## orthorhombic Hf$_{0.5}$Zr$_{0.5}$O$_2$ slab between the (111) surfaces of two TiN electrodes, with a further 5.6 O atoms per square nanometre, Ti atom (bonded to 2 N at 2.07 Å, 3 O at 2.07 to 2.29 Å and 1 F at 2.22 Å; bonded to the added F; in the electrode's outer plane that the polarization points towards) at F on N's site (1.0 Å into the electrode from the electrode's outer plane that the polarization points towards) in a stack
PBEsol ΔSCF on r2SCAN geometries results
remark: atoms' shifts narrowly missed their lab check; one small model of the interface; the oxide has a head-to-head domain wall
defect-induced shift in the Ti 2p binding energy of the same atom: -0.25 eV
contribution of initial-state effects to the titanium 2p XPS shift compared with the same atom without the defect: -0.20 eV
screening part of the defect-induced Ti 2p core-level shift (same atom, with vs. without the defect): -0.05 eV

## amorphous In-Ga oxide (In:Ga = 1:1), O atom (bonded to 1 In and 2 Ga at 1.87 to 2.18 Å), defect-free, quenched sample 7
HSE06 on r2SCAN geometries results
remark: such values missed their lab check; a learned potential made the glass; the sign means little, as η is near 1
¹⁷O quadrupolar coupling constant C_Q: 4.61 MHz

## vacuum-separated HfO$_2$ (011) slab containing 8 cation planes and constructed from the non-centrosymmetric orthorhombic structure (space group Pca2_1), c-axis polarization, substitution of 2 F for one O on both sides of the slab (1 per side, cell area 37 Å²)
PBEsol on r2SCAN+rVV10 geometries results
remark: not checked against measurements; includes the effect of the field from its faces' net charge; the bare film is only metastable; it may have no barrier to the lower form; only metastable
reaction energy relative to the bare film per O replaced by 2 F, consuming HF and releasing H$_2$O (negative if favorable): -2.798 eV

## Ru [P63/mmc], S migration by the interstitial mechanism, in the fastest direction, within the (001) plane
RPBE + harmonic transition-state theory on rescaled r2SCAN geometries and vibrations results
remark: not checked against measurements; the small cell strains the interstitial, raising its energy; the small cell strains the saddle, raising its energy; most of the impurity would be trapped at vacancies, so a measured diffusivity would be lower
common logarithm of the diffusion constant in m² s⁻¹ at 100 °C: -18.0
common logarithm of the diffusion constant in m² s⁻¹ at 400 °C: -12.7
common logarithm of the diffusion constant in m² s⁻¹ at 800 °C: -10.3
diffusion E$_a$ (local Arrhenius slope, 400 °C): 0.88 eV
log10 of the diffusion pre-exponential factor D$_0$ (m²/s) at 400 °C: -6.2

## single interstitial Hf atom in a-Si$_3$N$_4$, charge state q = +4, electron chemical potential at midgap, average over the cells' most stable sites
DFT-r2SCAN results
remark: not checked against measurements; a learned potential made the glass; the guest binds to a flaw of the glass in some cells
insertion energy relative to bulk Hf: 2.54 eV
E$_{sol}$ (ref. free Hf atom): -3.83 eV

## amorphous GaZnO_x (Ga/Zn = 1/1), Ga atom (bonded to 4 O; 3.80 Å from the defect) at interstitial H (charge +1; as a hydroxyl; nearest metals Zn at 2.3 Å, Zn at 2.4 Å, Zn at 2.4 Å, Zn at 2.6 Å and Ga at 3.6 Å)
DFT-r2SCAN results
remark: such values missed their lab check; a learned potential made the glass; the sign means little, as η is near 1
⁷¹Ga quadrupole coupling C_Q (eQV_zz/h): 12.9 MHz
electric-field-gradient (EFG) asymmetry η: 0.96

## the gas-phase dissociative ionization e⁻ + MnCp(CO)2(PF3) → MnCp(CO)(PF3) + CO⁺ + 2 e⁻
r2SCAN-D4//ωB97X-D3(BJ) results
remark: not checked against measurements; the double hybrid and the other functionals disagree; a ground state's spin is unsure
thermochemical onset at 0 K: 16.40 eV

## amorphous In-Ga-Zn-O (In:Ga:Zn = 2:3:1), O atom (bonded to 2 In and 1 Ga; 3.11 Å from the defect) at interstitial H (charge +1; as a hydroxyl; nearest metals Ga at 2.6 Å, In at 2.7 Å, In at 2.7 Å, Zn at 3.2 Å and Ga at 3.2 Å)
DFT-r2SCAN results
remark: not checked against measurements; a learned potential made the glass; includes a lasting rearrangement of the glass; without the cell's charged background, about 0.2 eV higher per unit of positive charge; with the core hole its sign may differ
initial-state ΔBE(O 1s) vs. the O mean in the defect-free film: 0.11 eV
initial-state O 1s core-level binding energy shift relative to the same atom in the defect-free structure: 0.11 eV

## HfO$_2$:N,F in the polar Pca21 orthorhombic phase, 3.12% N and 3.12% F anion-site substitution, homogeneous switching, Pca2_1 → Pbcm → Pca2_1 with O crossing the cation planes, stress-free Hf$_{32}$O$_{60}$N$_2$F$_2$ cell
r2SCAN+rVV10 results
remark: this method missed its lab check; real films switch at far lower fields
homogeneous-switching coercive field from the path's steepest slope, forward: 19.9 MV/cm
homogeneous-switching coercive field from the path's steepest slope, backward: 19.1 MV/cm

## polar orthorhombic (Pca21) ZrO2 with Sn on 6.25% of the cation sites, (111) film at +2% biaxial strain, one quasi-random Zr30Sn2O64 cell, uniform polarization reversal with oxygen crossing the cation planes, through Pbcm
HSE06 on r2SCAN+rVV10 geometries results
calculated electronic band gap (at the transition state): 5.2 eV

## gas-phase ligand exchange Sc(MeCp)3 + AlCl3 → Sc(MeCp)2Cl + Al(MeCp)Cl2
ωB97M-V//ωB97X-D3(BJ) results
remark: not checked against measurements
298 K enthalpy of the transition structure for elementary step 1 of 2 on the singlet PES relative to infinitely separated reactants: -83.7 kJ mol⁻¹

## a-MgSiO$_3$, reaction Mg-O + HCl → Mg-Cl + H-O of one molecule with one Mg-O bond, one typical reaction site, bond length 1.92 Å, first shell of the attacked Mg: 6 O, of the leaving O: 1 Si and 2 Mg at 127° and 128° to the bond
r2SCAN+rVV10 results
remark: this method missed its lab check on reaction energies; a learned potential made the glass; other bonds change too; the search is unsure in glasses with a metal; the molecule falls apart with no barrier; includes a lasting rearrangement of the glass
G(products) − G(reactants) at 25 °C with each gas at 1 bar: 0.55 eV
G(products) − G(reactants) at 400 °C with each gas at 1 bar: 1.13 eV
G(products) − G(reactants) at 900 °C with each gas at 1 bar: 1.89 eV

## Ag substituting for Ru at the Σ3 (111)[1-10] symmetric tilt grain boundary in CsCl-type RuAl, one solute atom per 0.62 nm²
RPBE results
remark: not checked against measurements
min E$_{seg}$ vs. substitutional solute in bulk RuAl (E$_{seg}$ < 0: segregation favored): 0.24 eV

## amorphous InZnO_x (In/Zn = 1/5), O atom (bonded to 1 In and 3 Zn; 2.95 Å from the defect) at an O vacancy holding two H (charge +2; as one H on metal and a hydroxyl; the missing O was bonded to 4 Zn; nearest metals Zn at 1.9 Å, Zn at 2.0 Å, Zn at 2.2 Å, Zn at 2.4 Å and Zn at 2.7 Å)
LAK on r2SCAN geometries results
remark: such values missed their lab check; a learned potential made the glass
¹⁷O quadrupolar coupling constant C_Q: 2.75 MHz

## bixbyite-structured In$_2$O$_3$ (111) surface without adsorbates, etch step *InF + HF(g) → *InF-F + H (on 1 O) (HF splitting its H-F bond; once the site has reacted with 1 HF), in-plane cell area of 1.78 nm²
r2SCAN+rVV10 results
equilibrium length of the product's new In-F bond: 2.04 Å

## baddeleyite (ZrO$_2$), Ir dopant on a Zr site, charge 0, spin 1/2, about C1 symmetry, nucleus: Ir with 6 O at 1.94 to 2.12 Å, part of the defect and with the most spin
PBEsol on HSE06 geometries results
remark: transition-metal guests' couplings missed their lab check; much of the isotropic part may be the PAW potential's error; the PAW potential made test molecules' isotropic parts too large; the orbital term is left out, and may be large; the isotropic part lacks core polarization
isotropic hyperfine constant a$_{iso}$ of iridium-193: -26.1 MHz

## amorphous SiO$_2$ terminated with 2.1 OSiMe3 and 2.1 OH per nm², C atom (in C4H13HfO4; bonded to 3 H and O; C-O 1.44 Å) of reacted Hf(OMe)4 (turned into C4H13HfO4 (with H from the slab, on O)), adsorbate coverage of 0.69 per nm²
r2SCAN on r2SCAN+rVV10 geometries results
remark: one small patch, and a learned potential made the glass; the surface is metastable, as it has a lower form; other products may be lower
ground-state Bader charge of C: 0.45 e
QTAIM charge of C in the presence of the core hole, including the hole's charge: -0.61 e
Bader electrons gained by the adsorbate upon core-hole creation (overestimates the charge transfer): 0.09

## Sb_6 on single-layer MoTe$_2$, most favorable stacked or standing-up configuration
r2SCAN+rVV10 results
shortest Sb-Sb distance in the cluster: 2.85 Å
d$_{min}$(Te_surf): 3.76 Å
net Bader charge of the cluster: 0.04 e
net Hirshfeld spin moment of the cluster: 0.0 μB
cluster–substrate binding energy excluding the relaxation of the detached cluster (positive = bound): 0.96 eV

## ZnTe [F-43m], Sn on Zn's site, net spin 1 μB at charge +1 and 0 μB at charge 0
DD-r2SCAN results
remark: such barriers missed their lab check, and real ones can be far lower
classical barrier for electron capture at charge state +1 (configuration-coordinate diagram): 1.04 eV
Marcus-theory energy barrier to electron capture, initial charge +1: 1.05 eV
classical activation energy for hole capture at charge 0, from the CC diagram: 1.04 eV
hole capture barrier from Marcus theory (initial charge state 0): 0.72 eV

## cubic CaF$_2$ [Fm$\bar{3}$m, no. 225], vacancy–Y defect pair (V$_{\mathrm{F}}$–Y$_{\mathrm{Ca}}$), lowest-energy configuration for each charge state
DFT-r2SCAN results
remark: not checked against measurements
(0/−1) level relative to the valence band maximum: 7.92 eV
pressure coefficient of ε(0/-1) − E$_V$: 36 meV/GPa
shift per unit pressure of the (0/-1) trap depth measured from the conduction band edge, E$_C$ − E$_T$: 31 meV/GPa

## the gas-phase dissociative ionization e⁻ + InF3(NCMe) → InF3 + MeCN⁺ + 2 e⁻, NCMe: acetonitrile
CCSD(T)//ωB97X-D3(BJ) results
remark: not checked against measurements
thermochemical onset at 0 K: 13.28 eV

## zinc-blende ZnS(110), with one H2S for each top Zn, a third of them split into SH and H, band of the S-H stretch of weakly hydrogen-bonded SH2 bonded to Zn (the 2nd highest in wavenumber of 4 such; one mode per cell), 1.2 nm² cell
r2SCAN+rVV10 results
band position (harmonic approximation): 2404 1/cm
harmonic frequency with H replaced by D: 1727 1/cm

## sapphire (Al$_2$O$_3$), vanadium dopant on an Al site, neutral defect with 2 unpaired electrons, concentration 1 × 10²⁰ cm⁻³
PBEsol (partly with r2SCAN force constants) + T-matrix and Boltzmann transport results
remark: the same calculation in r2SCAN missed its lab check; leaves out scattering by the defect's spin or reorientation; sensitive to a small gap between the defect's levels
300 K lattice thermal conductivity k$_{⊥c}$: 32.9 W/mK
lattice thermal conductivity along the c axis at 300 K: 33.2 W/mK

## Si–Si bond breaking by F⁻ attack on SiH(SiH$_3$)$_2$-SiH$_3$ in water (cluster model for Si), with 3 extra explicit water molecules and 1 M etchant, via an associative route
r2SCAN-D4/SMD//B3LYP-D4 results
remark: this method missed its lab check; the change with temperature is unreliable
log10 of the pseudo-first-order Eyring rate constant per bond in s⁻¹ at 80 °C and 1 mol/L etchant: -5.6